Simulation summary

When As substituting for P in LaRhP (P63/mmc) (1 in 8) is calculated with r2SCAN, the lattice parameter a is 4.138 angstrom, the c lattice constant is 8.413 angstrom, the average distance from the dopant site to its 3 nearest neighbors is 2.517 angstrom and the relative change in volume per atom is 0.899 %.
We ran PBEsol on a (101)-oriented slab of Cr8Mo (about 8 Å thick ({310} on the underlying cubic axes)) and found that its lattice parameter a is 8.570 angstrom, its cell parameter along the b axis is 9.034 angstrom, its average nearest-neighbor distance ⟨dNN⟩ is 2.301 angstrom and its distance between the outermost atomic planes is 6.873 angstrom.
When CuInMgTe3 (Cm, monoclinic) is calculated with r2SCAN, the lattice parameter a is 14.81 angstrom, the cell parameter along the b axis is 4.467 angstrom and the c lattice constant is 6.302 angstrom.
We ran r2SCAN on a germanium-on-antimony substitution in Cu3S4Sb (Pmn21, orthorhombic) (1 in 4) and found that its lattice parameter a is 7.489 angstrom, its cell parameter along the b axis is 6.503 angstrom, its c lattice constant is 6.234 angstrom, its average distance from the dopant site to its 4 nearest neighbors is 2.261 angstrom and its relative change in volume per atom is -1.942 %.
We ran HSE06 on S5SeSr6 (C2/m, monoclinic) and found that its lattice parameter a is 7.441 angstrom, its cell parameter along the b axis is 12.89 angstrom, its c lattice constant is 7.440 angstrom, its crystal density is 3.777 g/cm³, its average nearest-neighbor distance ⟨dNN⟩ is 3.008 angstrom and its interaxial angle β in the conventional cell is 109.5 degrees.
When a bismuth-on-tin substitution (3-fold site) in Co2Sn3Y3 (P-1, triclinic) (1 in 12) is calculated with r2SCAN, the lattice parameter a is 4.346 angstrom, the cell parameter along the b axis is 5.068 angstrom, the c lattice constant is 8.543 angstrom, the average distance from the dopant site to its 3 nearest neighbors is 2.592 angstrom and the relative change in volume per atom is 0.633 %.
We ran r2SCAN on TiRhPtZn (I-4m2) and found that its lattice parameter a is 4.043 angstrom, its c lattice constant is 6.984 angstrom, its crystal density is 11.96 g/cm³, its average nearest-neighbor distance ⟨dNN⟩ is 2.671 angstrom and its minimum distance between any two atoms is 2.671 angstrom.
We ran r2SCAN on In3LaY2 (P4/mmm, tetragonal) and found that its lattice parameter a is 3.805 angstrom and its c lattice constant is 11.55 angstrom.
When MoS2Te2W (P21/m, monoclinic) is calculated with r2SCAN+D3(BJ), the lattice parameter a is 6.014 angstrom, the cell parameter along the b axis is 3.251 angstrom and the c lattice constant is 14.41 angstrom.
When PuPt2 (Fd-3m) is calculated with PBEsol, the lattice parameter a is 7.601 angstrom. In the lab, it shows a = 7.631 Å (MgCu2 type).
We ran r2SCAN on a titanium-on-gallium substitution in Ga2Te3 (I41md, tetragonal) (1 in 12) and found that its lattice parameter a is 7.810 angstrom, its c lattice constant is 11.75 angstrom, its average distance from the dopant site to its 4 nearest neighbors is 2.756 angstrom and its relative change in volume per atom is 0.117 %.
We ran r2SCAN on a rhenium-on-iron substitution (site 1 of 2) in 6H-BaFeO3 (P63/mmc, hexagonal) (1 in 6) and found that its lattice parameter a is 5.673 angstrom, its c lattice constant is 13.90 angstrom, its average distance from the dopant site to its 6 nearest neighbors is 1.910 angstrom and its relative change in volume per atom is 3.440 %.
We ran HSE06 on a germanium-on-aluminum substitution in AlF5H2K2O (Cmcm, orthorhombic) (1 in 4) and found that its lattice parameter a is 9.724 angstrom, its cell parameter along the b axis is 8.060 angstrom, its c lattice constant is 7.675 angstrom, its average distance from the dopant site to its 6 nearest neighbors is 1.990 angstrom and its relative change in volume per atom is 3.324 %.
When CaCu2MgP2 (P-3m1, trigonal) is calculated with r2SCAN, the lattice parameter a is 3.963 angstrom, the c lattice constant is 7.362 angstrom, the crystal density is 4.204 g/cm³, the average nearest-neighbor distance ⟨dNN⟩ is 2.492 angstrom and the minimum distance between any two atoms is 2.294 angstrom.
We ran r2SCAN on Rb2Se4Sn2Sr (C2/m, monoclinic) and found that its lattice parameter a is 18.08 angstrom, its cell parameter along the b axis is 4.248 angstrom and its c lattice constant is 8.861 angstrom.
We ran r2SCAN on a silver-on-iron substitution (site 2 of 5) in Co2Fe5Ni (R3m, rhombohedral) (1 in 20) and found that its lattice parameter a is 4.033 angstrom, its c lattice constant is 19.82 angstrom, its average distance from the dopant site to its 8 nearest neighbors is 2.560 angstrom and its relative change in volume per atom is 1.504 %.
When CdSTe3Zn3 (Pm, monoclinic) is calculated with r2SCAN, the lattice parameter a is 7.002 angstrom, the cell parameter along the b axis is 4.284 angstrom and the c lattice constant is 7.385 angstrom.
When AlCuSe2 (P42/m, tetragonal) is calculated with r2SCAN, the lattice parameter a is 5.856 angstrom, the c lattice constant is 6.155 angstrom, the crystal density is 3.910 g/cm³, the average nearest-neighbor distance ⟨dNN⟩ is 2.306 angstrom and the minimum distance between any two atoms is 2.268 angstrom. Experimentally, AlCuSe2 (chalcopyrite, I-42d) has a density of 4.7 g/cm³.
We ran HSE06 on a selenium-on-bromine substitution (4-fold site) in Br5Cs2Li3 (C2/m, monoclinic) (1 in 15) and found that its lattice parameter a is 15.60 angstrom, its cell parameter along the b axis is 4.455 angstrom, its c lattice constant is 10.10 angstrom, its mean shortest interatomic distance from the doping site is 2.508 angstrom and its relative change in volume per atom is 0.152 %.
When Ag2Br4Pb (C2/m, monoclinic) is calculated with r2SCAN, the lattice parameter a is 12.68 angstrom, the cell parameter along the b axis is 4.538 angstrom, the c lattice constant is 7.880 angstrom, the crystal density is 5.567 g/cm³, the average nearest-neighbor distance ⟨dNN⟩ is 2.703 angstrom and the interaxial angle β in the conventional cell is 102.3 degrees.
When A15 Cr3Rh (Pm-3n) is calculated with PBEsol, the lattice parameter a is 4.573 angstrom. Experiment gives it a = 4.656 Å (A15, annealed at 1200 C).
We ran r2SCAN on Se substituting for Ta in Ba2BiTaO6 (R-3) (1 in 4) and found that its lattice parameter a is 6.090 angstrom, its c lattice constant is 14.78 angstrom, its average distance from the dopant site to its 6 nearest neighbors is 2.034 angstrom and its relative change in volume per atom is 0.175 %.
We ran r2SCAN on a zinc-on-indium substitution in AuIn2Ti (P4/mmm, tetragonal) (1 in 16) and found that its lattice parameter a is 4.296 angstrom, its c lattice constant is 4.098 angstrom, its average distance from the dopant site to its 12 nearest neighbors is 2.934 angstrom and its relative change in volume per atom is -1.159 %.
We ran r2SCAN on an arsenic-on-silicon substitution (next to 3 Ge and 1 Si) in Ge2Si (P-3m1, trigonal) (1 in 12) and found that its lattice parameter a is 3.967 angstrom, its c lattice constant is 19.33 angstrom, its average distance from the dopant site to its 4 nearest neighbors is 2.495 angstrom and its relative change in volume per atom is 0.677 %.